Q: What does r²SCAN give for T2-Al2MgC2 (P-3m1, trigonal)?
A: The gap slope with pressure is 5.8 meV/GPa, the theoretical gap slope with log volume is -0.81 eV, the theoretical least direct gap slope with log volume is -1.59 eV and the hydrostatic bulk modulus is 140 GPa.

Q: What does r²SCAN+rVV10 give for UAcCeS6 (P-31c, trigonal)?
A: The energy above hull is 145 meV/atom, the cohesive energy is 5.53 eV/atom, the density is 5.15 g/cm³ and the formation energy with spin-orbit coupling is -1.911 eV/atom.

Task: estimate the r²SCAN+rVV10 result for C10H16Cu2I2NP (P-1).
Answer: energy of formation -0.13 eV/atom

Task: estimate the r²SCAN+rVV10 result for PaInTlBr6 (P-31c, trigonal).
Answer: sizes of spin moments (with spin-orbit coupling, Pa) 0.90 μB and net spin moment (with spin-orbit coupling) 0.93 μB per formula unit

Task: estimate the r²SCAN result for PbTl2Ca7N2 (Cmmm, orthorhombic).
Answer: interband ε2 (0.5 eV) 9.3, interband ε2 (0.75 eV) 5.2, interband ε2 (1 eV) 3.7, interband ε2 (1.25 eV) 4.6, interband ε2 (1.5 eV) 8.8 and interband ε2 (2 eV) 15

Q: What does r²SCAN give for Al2AgMg8 (Immm, orthorhombic)?
A: The states at the Fermi level is 0.32 per eV per atom.

Task: estimate the r²SCAN result for ZrHfBa2O6 (Fm-3m, cubic).
Answer: bulk over shear modulus 1.60, longitudinal sound speed 6.52 km/s, transverse sound speed 3.81 km/s, mean sound speed 4.22 km/s, Debye temperature 513 K and minimum lattice thermal conductivity 1.3 W/(m K)

Q: What does r²SCAN give for Co7Hf (P4/mmm, tetragonal)?
A: The plasma frequency is 3.71 eV, the rms Fermi velocity is 3.29 ×10⁵ m/s, the resistivity times mean free path is 14.3 ×10⁻¹⁶ Ω m², the lowest plasma frequency is 3.27 eV, the highest plasma frequency is 4.45 eV and the resistivity times mean free path along best axis is 8.91 ×10⁻¹⁶ Ω m².

Q: What does r²SCAN give for ZrLi2K2S4 (C2/m, monoclinic)?
A: The mean electron mass is 0.65 m_e.

Task: estimate the r²SCAN result for GaZrRh2 (I4/mmm, tetragonal).
Answer: absorption of a small sphere in water (400 to 700 nm) 11 μm²/μm³ and absorption of a small sphere in water (700 to 1350 nm) 4.7 μm²/μm³

Q: What does r²SCAN give for Mo5W (Cmmm, orthorhombic) (remark: metallic, and in good metals electrons carry most of the heat)?
A: The electronic thermal conductivity by Wiedemann Franz at 300 K is 120 W/(m K), the bulk over shear modulus is 2.11, the longitudinal sound speed is 6.26 km/s, the transverse sound speed is 3.37 km/s, the mean sound speed is 3.76 km/s, the Debye temperature is 448 K and the minimum lattice thermal conductivity is 1.2 W/(m K).

Task: estimate the r²SCAN result for Rh6RuFe (P4/mmm, tetragonal).
Answer: electrons per atom (filled shells, Fe 3d) 6.4, band centre from the Fermi level (filled shells, Fe 3d) -3.72 eV, electrons per atom (filled shells, Ru 4d) 7.1, band centre from the Fermi level (filled shells, Ru 4d) -3.15 eV, electrons per atom (filled shells, Rh 4d) 8.2 and band centre from the Fermi level (filled shells, Rh 4d) -3.08 eV

Q: What does r²SCAN+U shifted to the HSE06 gap give for AlGaCoO4 (P4_122, tetragonal)?
A: The refractive index at long wavelengths is 1.85, the electronic permittivity is 3.43, the refractive index at 589 nm is 1.88, the birefringence at long wavelengths is 0.000, the birefringence at 589 nm is 0.000 and the Abbe number is 45.

Q: What does r²SCAN+rVV10 give for Hg3Fr2Ge2S8 (P-1, triclinic)?
A: The energy of formation is -0.65 eV/atom.

Q: What does r²SCAN give for PtIr9W2 (P4/mmm, tetragonal)?
A: The states at Fermi level with spin-orbit coupling is 0.55 per eV per atom and the cohesive energy with spin-orbit coupling is 6.71 eV/atom.

Q: What does r²SCAN give for Zn3Pt2NiHf3 (P-62m, hexagonal)?
A: The plasma frequency is 3.76 eV, the rms Fermi velocity is 4.06 ×10⁵ m/s, the resistivity times mean free path is 15.6 ×10⁻¹⁶ Ω m², the lowest plasma frequency is 2.91 eV, the highest plasma frequency is 5.05 eV and the resistivity times mean free path along best axis is 9.66 ×10⁻¹⁶ Ω m².